Simulation summary

Q: What does r2SCAN+rVV10 give for trimethylgallium adsorbed on bare Mo(110) (1.12 nm² cell) (remark: a lower, reacted state exists)?
A: The shortest distance from the molecule's Ga to the surface's Mo is 2.72 Å, the shortest distance from the molecule's C to the surface's Mo is 2.58 Å, the elongation of the molecule's most stretched Ga-C bond on adsorption is 4 % and the net Bader charge of the adsorbed molecule is -0.54 e.

Task: estimate the transition-state theory on optB88-vdW//r2SCAN+rVV10 result for tricarbonyl(1,3-cyclohexadiene)ruthenium adsorbed on a full inhibitor layer of (dimethylamino)trimethylsilane (bound by SiMe3(NMe2) + H* → SiC3H9* + C2H7N; 2.8 per nm²), less one molecule per cell, on a-SiO2 (4.1 OH/nm²) (at a gas pressure of 10 Pa, in a 1.45 nm² simulation cell) (remark: not checked against measurements; one patch of a glass that a learned potential made; the slab has a lower form; with estimated vibrations).
Answer: log10 of the equilibrium fractional coverage by the intact molecule, ignoring reactions (250 °C) -6.4

Task: estimate the transition-state theory on r2SCAN+rVV10 result for the reaction Si-N + NH3 → Si-NH2 + H-N of one molecule with one Si-N bond in Si4O5N2 glass (attack at the Si of one SiN4 unit, 1.71 Å bond taken as typical, leaving N shared by 3 Si at 113° and 129° to this bond) (remark: not checked against measurements; a learned potential made the glass; other bonds change too; may be several orders of magnitude too high; rough, as the saddle's unstable mode wasn't resolved; the attacked bond doesn't fully break; no tunnelling or back reaction).
Answer: log10 of the rate per bond in s⁻¹ (in equilibrium with the gas at 1 bar, 25 °C) -33.6

Q: What does transition-state theory on optB88-vdW//r2SCAN+rVV10 give for the reaction C4H12NOSi* + H* → C4H13NOSi at a full inhibitor layer of bis(dimethylamino)dimethylsilane (bound by SiMe2(NMe2)2 + H* → SiC4H12N* + C2H7N; 2.0 per nm²) on OH- and NH-terminated β-Si3N4(0001) (6.0 OH/nm², 6.0 NH/nm²) (1.50 nm² periodic slab model) (remark: r2SCAN+rVV10 missed its lab check on layers' densities and losses; the products lie above the transition state; the slab has a lower form)?
A: The Arrhenius activation energy of the forward reaction (250 °C) is 2.54 eV and the log10 of the rate constant of the forward reaction in s⁻¹ (250 °C) is -13.3.

Q: What does PBEsol ΔSCF on HSE06 geometries give for a Si atom (bonded to 1 F at 1.60 Å and 3 C at 1.87 to 1.89 Å; bonded to the added F; 0.7 Å into the 4H-SiC from the interface at the Si face (0001) of 4H-SiC) at a Si dangling bond (backed by three C) with added F (charge 0; 0.1 Å into the amorphous SiO2 from the interface at the Si face (0001) of 4H-SiC) in a stack of 4H-SiC with SiO2 films on its polar faces (model 3) (remark: atoms' shifts narrowly missed their lab check; one small model of the interface; the frozen core made Si's shifts 12% too large in test molecules)?
A: The core-level Si 2p binding-energy shift (relative to the same atom without the defect) is 0.80 eV, the initial-state part of the Si 2p shift (relative to the same atom without the defect) is 0.66 eV and the final-state (screening) part of the Si 2p shift (relative to the same atom without the defect) is 0.14 eV.

Q: What does HSE06 hybrid DFT give for nitrogen substituting for oxygen in amorphous indium gallium zinc oxide (In:Ga:Zn = 5:1:3) (remark: a learned potential made the glass; not checked against measurements, and a related check on crystals missed; the sites that gave a value needn't be typical)?
A: The standard deviation over sites of the reaction energy of filling the O vacancy (from ½N2, charge 0 when empty and -1 when filled, Fermi level at the conduction band minimum) is 0.87 eV and the standard deviation over sites of the reaction energy of filling the O vacancy (from ½N2, charge +2 when empty and -1 when filled, Fermi level at the conduction band minimum) is 0.88 eV.

Task: estimate the ωB97M-V//ωB97X-D3(BJ) result for the gas-phase silylation Al(CH3)2Cl + SiH4 → Al(SiH3)(CH3)2 + HCl (remark: not checked against measurements).
Answer: reaction enthalpy at 298 K 177.3 kJ/mol, Gibbs energy of reaction at 100 °C and 1 bar 170.8 kJ/mol, Gibbs energy of reaction at 200 °C and 1 bar 169.3 kJ/mol, Gibbs energy of reaction at 300 °C and 1 bar 167.6 kJ/mol and Gibbs energy of reaction at 400 °C and 1 bar 165.9 kJ/mol

Task: estimate the ωB97M-V//ωB97X-D3(BJ) result for the reactant complex of the gas-phase reaction HfCp2Cl2 + B(OH)(OSiH3)2 → Hf(OB(OSiH3)2)Cp2Cl + HCl (singlet; second reactant: a molecular model of boron's hydroxyl; surface modeled: silica) (remark: not checked against measurements).
Answer: enthalpy at 298 K relative to the separated reactants -32.0 kJ/mol

Q: What does PBEsol (partly with r2SCAN force constants) + T-matrix give for Nb on Si's site in 4H-SiC [P63mc] (4H polytype, quasi-cubic (k) Si site, charge +1) (remark: not checked against measurements; the defect's scattering is probably a little low; a weak resonance can come from the cell's size; from a small supercell, whose images affect the defect strongly)?
A: The resonant phonon-scattering frequency is 4.3 THz.

Q: What does r2SCAN+rVV10 give for the reaction GeH4(g) → GeH3* + H* (dissociative adsorption) at two bonded surface atoms (bare Ge and bare Ge) on Si(110) surface with all other surface sites capped by H (1.25 nm² simulation cell)?
A: The zero-point correction to the activation barrier (from the adsorbed state) is -0.03 eV, the zero-point correction to the transition-state energy (relative to the separated reactants) is -0.01 eV, the zero-point correction to the adsorption energy before reaction is 0.03 eV and the zero-point correction to the reaction energy (from the separated reactants to the product) is 0.05 eV.

Task: estimate the r2SCAN+rVV10 result for the reaction O-H* + HfCp(NMe2)3 → O-Hf(C5H5)(NMe2)2* + HNMe2 (HfCp(NMe2)3 = (cyclopentadienyl)tris(dimethylamido)hafnium) at a full inhibitor layer of pyrrole (bound by pyrrole + OH* → C4H4N* + H2O; 3.3 per nm²), less one molecule per cell, on a-HfO2 (6.7 OH/nm²) (1.19 nm² periodic slab model) (remark: not checked against measurements; an unconfirmed saddle; one patch of a glass that a learned potential made).
Answer: transition-state energy (relative to the separated reactants) 0.09 eV, activation barrier (from the adsorbed state) 1.47 eV and shift of the transition-state energy by the inhibitor (inhibited less uninhibited surface, each at its best site) 1.82 eV

Q: What does PW6B95-D3(BJ)//ωB97X-D3(BJ) give for the abstraction reaction HfF4 + CH3 → HfF3 + CH3F in the gas phase (remark: the same calculation in ωB97M-V missed its lab check on activation energies; strong spin-orbit coupling is left out)?
A: The activation enthalpy at 298 K (from separated reactants, doublet path) is 191.5 kJ/mol.

Q: What does rev-vdW-DF2 on r2SCAN+rVV10 geometries give for a lone rhodium (Rh) atom on free-standing monolayer h-BN with a six-atom vacancy (one ring) singly H-terminated at each of 6 rim atoms (remark: the same calculation in r2SCAN+rVV10 missed its lab check)?
A: The binding energy (at its deepest site, against the free atom, positive if bound) is 2.29 eV, the energy relative to the free atom (at the transition state for passing through) is -1.47 eV, the energy relative to an adatom on the pristine sheet (at its deepest site) is -0.96 eV and the energy relative to an adatom on the pristine sheet (at the transition state for passing through) is -0.14 eV.

Task: estimate the a collision-limit estimate on PBE0-D3(BJ) result for the gas-phase reaction GeCl3I → GeCl3 + I (remark: not checked against measurements).
Answer: log10 of an upper bound on the high-pressure rate constant in s⁻¹ (200 °C) -9.6, log10 of an upper bound on the high-pressure rate constant in s⁻¹ (300 °C) -5.0 and log10 of an upper bound on the high-pressure rate constant in s⁻¹ (400 °C) -1.8

Q: What does RPBE ΔSCF on r2SCAN+rVV10 geometries give for a Cl atom (bonded to 3 Ir of the surface) of reacted Si2Cl6 (split into Cl2Si (on Ir), Cl3Si (on Ir) and Cl (on Ir)) on bare Ir(111) slab (θ = 0.98 nm⁻²) (remark: not checked against measurements; other products may be lower)?
A: The core-level Cl 2p3/2 binding-energy shift (relative to Cl bonded to Si in gaseous Si2Cl6, after adding the adsorbate-free surface's work function) is -2.20 eV.

Task: estimate the ωB97X-D3(BJ) result for gaseous Mo(CO)4(OH2)⁺ (doublet, cation of: aquatetracarbonylmolybdenum).
Answer: Hirshfeld charge on the Mo atom 0.48 e, least positive Hirshfeld charge on one carbonyl ligand 0.04 e, most positive Hirshfeld charge on one carbonyl ligand 0.07 e, Hirshfeld charge on the aqua ligand 0.30 e, Hirshfeld spin population on the Mo atom 0.70 and lowest Hirshfeld spin population on one carbonyl ligand 0.00

Q: What does LAK on r2SCAN+rVV10 geometries give for As-doped 2H-WS2 (P63/mmc, 6.25% of S sites substituted, 2.3×10²¹ cm⁻³) (layered bulk, neutral dopants in a periodic supercell, undoped r2SCAN+rVV10 lattice parameters, without SOC) (remark: the same calculation in HSE06 missed its lab check)?
A: The computed change in the band gap on doping (between the host-like band edges) is -0.165 eV.

Task: estimate the transition-state theory on r2SCAN-D4//PBE0-D3(BJ) result for the gas-phase reaction BMe2(NiPr2) → BMe2(NHiPr) + propene (remark: not checked against measurements).
Answer: log10 of the high-pressure rate constant in s⁻¹ (200 °C) -20.1, log10 of the high-pressure rate constant in s⁻¹ (300 °C) -14.1 and log10 of the high-pressure rate constant in s⁻¹ (400 °C) -9.8

Q: What does r2SCAN meta-GGA give for tetragonal (P42/nmc) Hf0.5Zr0.5O2 with Ga on 6.25% of the cation sites, Sc on 6.25% of the cation sites and compensating vacancies on 3.12% of the O sites (stress-free, one quasi-random Hf14Zr14Ga2Sc2O62 cell) (remark: not checked against measurements)?
A: The mean optical permittivity is 4.83.

Task: estimate the HSE06 hybrid DFT result for the point defect S_O in IGZO (InGaZnO4) [P2/m] (Ga and Zn ordered in rows, charge +1, spin 1/2, on the O site with 2 Ga and 2 Zn at a mean 2.03 Å, about Cs symmetry, nucleus: O with 1 Ga at 1.87 Å and 2 Zn at 1.99 to 2.00 Å, 2.78 Å from the atom with the most spin, mean of 2 alike) (remark: this charge is never the stable one).
Answer: net p spin on the atom (in its PAW sphere) 0.082 electrons

Q: What does r2SCAN on HSE06 geometries give for the point defect Mg_Sn in rutile stannic oxide (charge 0, spin 1, about C2v symmetry, nucleus: O with 2 Sn at 2.03 Å and 1 Mg at 2.07 Å, 2.89 Å from the atom with the most spin, mean of 2 alike) (remark: in a test radical the isotropic part was over 25% off the all-electron value)?
A: The isotropic ¹⁷O hyperfine coupling a is -5.41 MHz and the axial ¹⁷O hyperfine coupling b (A∥ = a + 2b) is -4.89 MHz.

Q: What does PBEsol on HSE06 geometries give for the point defect v_N in disilicon dinitride oxide (Si2N2O) [Cmc2_1] (charge +2, spin 1/2, about C1 symmetry, nucleus: O with 2 Si at 1.59 to 1.65 Å, 1.59 Å from the atom with the most spin) (remark: this charge is never the stable one)?
A: The isotropic ¹⁷O hyperfine coupling a is -25.2 MHz, the axial ¹⁷O hyperfine coupling b (A∥ = a + 2b) is -7.33 MHz, the quadrupole coupling eQVzz/h of ¹⁷O is -5.26 MHz and the net spin on the atom (in its Voronoi cell) is 0.048 electrons.

Task: estimate the ωB97X-D3(BJ) result for gaseous TeH(SiMe3) (name: hydrido(trimethylsilyl)tellurium).
Answer: zero-point energy 3.238 eV

Task: estimate the rev-vdW-DF2 on r2SCAN+rVV10 geometries result for one H2O molecule in Al2SiO5 glass (guest in the most stable position of one cell, its centre 2.35 Å from the nearest atom of the empty glass, nearest guest–host pair H–O at 1.55 Å) (remark: not checked against measurements; a learned potential made the glass; for the intact gas, which may also react with the glass).
Answer: solution energy (from the free gas, negative if bound) -1.07 eV